r²SCAN predicts that Ta7B2 (Cmmm) has a density of 15.80 g/cm³, an energy above competing phases of 26 meV/atom, a cohesive energy of 7.95 eV/atom and a states at Fermi level of 0.73 per eV per atom.
r²SCAN gives cubic Co₂TiIn (Fm3̄m) a density of 8.29 g/cm³, an energy above competing phases of -25 meV/atom, a cohesive energy of 4.40 eV/atom and a states at Fermi level of 0.30 per eV per atom.
r²SCAN predicts that triclinic LiSc₂VN₄ (P1̄) (NSP calculation) has a density of 4.08 g/cm³ and a cohesive energy of 5.72 eV/atom.
r²SCAN+U gives monoclinic La₂NiO₅ (P2₁/c) a density of 6.99 g/cm³, an energy above competing phases of 82 meV/atom and a states at Fermi level of 0.15 per eV per atom.
r²SCAN predicts that LaAl (Pm-3m) has a density of 4.97 g/cm³, an energy above competing phases of 85 meV/atom, a cohesive energy of 4.14 eV/atom and a states at Fermi level of 0.27 per eV per atom. When LaAl (Cmcm) is measured, the density is 5.145 g/cm³ (X-ray density).
r²SCAN+rVV10 predicts that orthorhombic YRhTiO₅ (Pbam) has a density of 5.76 g/cm³, an energy above competing phases of 21 meV/atom and a cohesive energy of 6.50 eV/atom.
r²SCAN+rVV10 gives triclinic Y₂BiO₅ (P1̄) a density of 6.76 g/cm³, an energy above competing phases of 28 meV/atom and a cohesive energy of 6.09 eV/atom.
r²SCAN predicts that tetragonal NbV₂Si (P4₂/mmc) has a density of 6.53 g/cm³, an energy above competing phases of 146 meV/atom, a cohesive energy of 5.51 eV/atom and a states at Fermi level of 1.04 per eV per atom.